First-principles data

According to DFT-r2SCAN, Zn substituting for Si at the (131) twin boundary in C54 TiSi2 (one solute atom per 0.73 nm², with a the shortest axis and c the longest) (remark: not checked against measurements) has a solute-induced change in the work of separation per solute atom in the Rice-Wang model, lowest-energy site on either fracture surface (negative = embrittling) of -0.36 eV, a change in the Griffith work of interfacial separation due to the solute (most stable site on either fracture surface) of -0.08 J/m2 and a surface segregation energy from a substitutional site in bulk TiSi₂, solute at its most stable site on either fracture surface (negative if bound) of -0.92 eV. At the DFT-PBEsol level, O at the bcc-W Σ17 (530)[001] symmetric tilt grain boundary (areal solute density 1/0.88 nm⁻²) (remark: only its sign in r2SCAN was checked against measurements) shows a Rice-Wang change in work of separation per solute atom, solute left in its as-cleaved position (negative if embrittling) of -2.23 eV. According to DFT-r2SCAN, Au at the coincidence-lattice interface between Cu(111) and Si-terminated 3C-SiC(111) (1 solute per 0.72 nm², 13:9 surface unit cell match, twist angle 13.9°, SiC strain -1.4% and -1.4%) (remark: this method missed its lab check; an idealized interface, with no sites tried inside the SiC; the conductor would break within itself first) has a Rice-Wang embrittlement energy per solute atom, signed negative for embrittlers and positive for cohesion enhancers, solute ending up on the Cu fracture surface of -0.23 eV and a solute-induced change in work of separation, with the solute on the Cu side after fracture of -0.05 J/m2. At the RPBE level, Zr solute at the (20-21)[1-210] symmetrical tilt grain boundary in hcp Ru (areal solute density 1/0.72 nm⁻²) (remark: only its sign in r2SCAN was checked against measurements) shows a solute-induced change in the work of separation per solute atom in the Rice-Wang model, lowest-energy site on either fracture surface (negative = embrittling) of -0.53 eV. At the RPBE level, Ar-doped Σ13 (431)[-111] symmetric tilt grain boundary in bcc Mo (areal solute density 1/1.01 nm⁻²) (remark: only its sign in r2SCAN was checked against measurements) shows a solute-induced change in the work of separation per solute atom in the Rice-Wang model, lowest-energy site on either fracture surface (negative = embrittling) of -6.70 eV. At the DFT-r2SCAN level, Ru substituting for Sc at the coincidence interface of Al3Sc(111) with Ru(0001) (Γ = 1/0.87 atoms/nm², 3:13 interface supercell, twisted by 16.1°, Ru lattice strained 2.7% and 2.7%) (remark: this method missed its lab check; an idealized interface, with no sites tried inside the Ru; the conductor would break within itself first) shows an effect of solute on work of separation, per solute atom, Rice-Wang (positive = cohesion-enhancing, negative = embrittling), Al₃Sc-side fracture surface carrying the solute of 0.11 eV and a change in work of separation per unit area, solute on the Al₃Sc fracture surface of 0.02 J/m2. At the RPBE level, Sn at the coincidence-lattice interface between Ir(111) and Si-terminated 3C-SiC(111) (1 solute per 0.77 nm², 4:3 surface unit cell match, twist angle 30°, SiC strain 1.9% and 1.9%) (remark: the same calculation in r2SCAN missed its lab check; an idealized interface, with no sites tried inside the SiC; the conductor would break within itself first; includes a transfer of charge that parted faces wouldn't have) shows an effect of solute on work of separation, per solute atom, Rice-Wang (positive = cohesion-enhancing, negative = embrittling), SiC-side fracture surface carrying the solute of -1.54 eV. According to DFT-PBEsol, interstitial N at the coincidence interface of B20 CoSi(001) with bcc Ta(110) (Γ = 1/1.15 atoms/nm², 6:15 interface supercell, twisted by 1°, Ta lattice strained 2.7% and -3.2%) (remark: the same calculation in r2SCAN missed its lab check; an idealized interface, with no sites tried inside the Ta; the interface was relaxed in a higher electronic state; the conductor would break within itself first) has a Rice-Wang embrittlement energy per solute atom, signed negative for embrittlers and positive for cohesion enhancers, solute ending up on the Ta fracture surface of -0.75 eV. At the RPBE level, an S atom replacing Si at the coincident-lattice interface between tetragonal MoSi₂(110) and the (001) face of TiN (1 solute per 1.06 nm², 6:12 surface unit cell match, twist angle 1.7°, TiN strain 2.7% and -3.8%) (remark: the same calculation in r2SCAN missed its lab check; an idealized interface, with no sites tried inside the TiN) shows an effect of solute on work of separation, per solute atom, Rice-Wang (positive = cohesion-enhancing, negative = embrittling), TiN-side fracture surface carrying the solute of -0.03 eV. According to DFT-r2SCAN, Ge at the coincidence interface of Cu(111) with Ti-terminated TiN(111) (one solute atom per 0.66 nm², matched at 4:3 surface cells, rotated by 30°, TiN strained by -2.4% and -2.4%) (remark: this method missed its lab check; an idealized interface, with no sites tried inside the TiN; the conductor would break within itself first) has a Rice-Wang embrittlement energy per solute atom, signed negative for embrittlers and positive for cohesion enhancers, solute ending up on the Cu fracture surface of -0.26 eV and a solute-induced change in work of separation, with the solute on the Cu side after fracture of -0.06 J/m2. According to RPBE, Cu at the Σ19 (331)[1-10] symmetric tilt grain boundary in fcc Al (one solute atom per 0.87 nm²) (remark: only its sign in r2SCAN was checked against measurements) has a solute-induced change in the work of separation per solute atom in the Rice-Wang model, lowest-energy site on either fracture surface (negative = embrittling) of 0.12 eV. According to RPBE, Zn on the Al site at the CSL interface between Al-terminated θ-CuAl₂(001) and TiN(001) (1 solute per 0.72 nm², 1:4 surface unit cell match, twist angle 0°, TiN strain 0.3% and 0.3%) (remark: the same calculation in r2SCAN missed its lab check; an idealized interface, with no sites tried inside the TiN) has an effect of solute on work of separation, per solute atom, Rice-Wang (positive = cohesion-enhancing, negative = embrittling), CuAl₂-side fracture surface carrying the solute of -0.31 eV. At the RPBE level, Hf at the coincidence interface of Mo(001) with TiN(001) (one solute atom per 0.79 nm², matched at 8:9 surface cells, rotated by 45°, TiN strained by -0.7% and -0.7%) (remark: the same calculation in r2SCAN missed its lab check; an idealized interface, with no sites tried inside the TiN) shows an effect of solute on work of separation, per solute atom, Rice-Wang (positive = cohesion-enhancing, negative = embrittling), TiN-side fracture surface carrying the solute of 4.43 eV. At the RPBE level, As in place of Si at the coincidence heterointerface of tetragonal MoSi₂(110) and pure Ru(0001) (Γ = 1/1.24 atoms/nm², 7:19 interface supercell, twisted by 4.2°, Ru lattice strained 1.6% and 1.3%) (remark: the same calculation in r2SCAN missed its lab check; an idealized interface, with no sites tried inside the Ru; the conductor would break within itself first) shows a Rice-Wang embrittlement energy per solute atom, signed negative for embrittlers and positive for cohesion enhancers, solute ending up on the Ru fracture surface of -1.42 eV. At the DFT-r2SCAN level, copper on Al sites in the RuAl(110) / Ta-terminated WC-type TaN(0001) coincidence interface (1 solute per 1.51 nm², 6:10 surface unit cell match, twist angle 24.7°, TaN strain 1.6% and -0.5%) (remark: this method missed its lab check; an idealized interface, with no sites tried inside the TaN; the host has moments that may be an artifact; its electronic state is unsure; may not be fully relaxed; the conductor would break within itself first) shows an effect of solute on work of separation, per solute atom, Rice-Wang (positive = cohesion-enhancing, negative = embrittling), TaN-side fracture surface carrying the solute of 1.27 eV and a change in work of separation per unit area, solute on the TaN fracture surface of 0.13 J/m2. At the RPBE level, F at the Σ5 (001) twist GB in fcc Cu (areal solute density 1/0.64 nm⁻²) (remark: only its sign in r2SCAN was checked against measurements) shows a solute-induced change in the work of separation per solute atom in the Rice-Wang model, lowest-energy site on either fracture surface (negative = embrittling) of -1.73 eV. At the DFT-r2SCAN level, Mn segregant at the Ta-terminated Ir(111)/WC-type TaN(0001) coincidence interface (1 solute per 1.02 nm², 16:13 surface unit cell match, twist angle 13.9°, TaN strain 2.7% and 2.7%) (remark: this method missed its lab check; an idealized interface, with no sites tried inside the TaN; the host has moments that may be an artifact; the conductor would break within itself first) shows a Rice-Wang embrittlement energy per solute atom, signed negative for embrittlers and positive for cohesion enhancers, solute ending up on the Ir fracture surface of -0.20 eV and a solute-induced change in work of separation, with the solute on the Ir side after fracture of -0.03 J/m2. At the DFT-PBEsol level, zinc segregated at the Ru(0001)∥N-terminated WC-type TaN(0001) coincidence interface (1 solute per 1.01 nm², 16:13 surface unit cell match, twist angle 13.9°, TaN strain 2.2% and 2.2%) (remark: the same calculation in r2SCAN missed its lab check; an idealized interface, with no sites tried inside the TaN; the fracture surfaces are metastable) shows an effect of solute on work of separation, per solute atom, Rice-Wang (positive = cohesion-enhancing, negative = embrittling), TaN-side fracture surface carrying the solute of 0.28 eV. At the RPBE level, interstitial H at the (110) twin boundary in MnP-type NiSi (one solute atom per 0.68 nm²) (remark: not checked against measurements; the fracture surfaces are metastable) shows a solute-induced change in the work of separation per solute atom in the Rice-Wang model, lowest-energy site on either fracture surface (negative = embrittling) of -1.41 eV. At the DFT-PBEsol level, substitutional Mo on the Co site at the coincidence-site interface of Si-terminated CoSi₂(111) and Ta-terminated WC-structured TaN(0001) (1 solute per 0.86 nm², 7:12 surface unit cell match, twist angle 10.9°, TaN strain -2.2% and -2.2%) (remark: the same calculation in r2SCAN missed its lab check; an idealized interface, with no sites tried inside the TaN; the conductor would break within itself first) shows an effect of solute on work of separation, per solute atom, Rice-Wang (positive = cohesion-enhancing, negative = embrittling), CoSi₂-side fracture surface carrying the solute of 0.93 eV. According to DFT-r2SCAN, Al substituting for Si at the coincidence NiSi₂–TiN interface (Si-terminated NiSi₂(111), N-terminated TiN(111)) (1 solute per 0.88 nm², 7:12 surface unit cell match, twist angle 10.9°, TiN strain -2.8% and -2.8%) (remark: this method missed its lab check; an idealized interface, with no sites tried inside the TiN; may not be fully relaxed; the conductor would break within itself first; the fracture surfaces are metastable) has an effect of solute on work of separation, per solute atom, Rice-Wang (positive = cohesion-enhancing, negative = embrittling), TiN-side fracture surface carrying the solute of -0.06 eV and a change in work of separation per unit area, solute on the TiN fracture surface of -0.01 J/m2. According to RPBE, Ga at the Mo/β-Si₃N₄ coincidence phase boundary, (110) plane of Mo against (0001) plane of β-Si₃N₄ (1 solute per 1.05 nm², 15:2 surface unit cell match, twist angle 19.5°, Si₃N₄ strain 3.6% and 1.5%) (remark: the same calculation in r2SCAN missed its lab check; an idealized interface, with no sites tried inside the Si3N4; the fracture surfaces are metastable) has a Rice-Wang embrittlement energy per solute atom, signed negative for embrittlers and positive for cohesion enhancers, solute ending up on the Mo fracture surface of -0.65 eV. At the RPBE level, interfacial Cu at coincident Rh(111)/TiN(001) (1 solute per 1.00 nm², 16:11 surface unit cell match, twist angle 4.3°, TiN strain 2.4% and -0.8%) (remark: the same calculation in r2SCAN missed its lab check; an idealized interface, with no sites tried inside the TiN) shows a Rice-Wang embrittlement energy per solute atom, signed negative for embrittlers and positive for cohesion enhancers, solute ending up on the Rh fracture surface of -0.17 eV. At the RPBE+D4 level, O at the coincidence interface of Cu(111) with two sheets of 2H-MoS2 (1 solute per 1.04 nm², 19:12 surface unit cell match, twist angle 6.6°, MoS₂ strain -0.2% and -0.2%) (remark: the same calculation in r2SCAN missed its lab check; an idealized interface, with no sites tried inside the MoS2; includes a transfer of charge that parted faces wouldn't have) shows an effect of solute on work of separation, per solute atom, Rice-Wang (positive = cohesion-enhancing, negative = embrittling), MoS₂-side fracture surface carrying the solute of -0.22 eV.